crystal, space group, case, functional, remark, E_form [eV]
ZrHf3Sb2As2, #156, "neutral native As interstitial, pure-element reservoirs, 32-atom supercell", r2SCAN meta-GGA, -, 3.18
hafnium zirconium niobium nitride Hf3Zr3Nb2N8, #12, "neutral missing Nb atom, pure-element reservoirs, 48-atom supercell", GGA-PBEsol, doubtful: it relaxed to a cell whose proportions differ from the given one's by over 8%, 1.23
In4N2PAs, #111, "neutral missing As atom, pure-element reservoirs, 32-atom supercell", GGA-PBEsol, -, 0.51
Ba3Au intermetallic, #63, "neutral missing Ba atom (14-fold site), gold-rich, 24 atoms/cell", HSE06 hybrid DFT, doubtful: it includes the strain energy of another functional's geometry, 0.68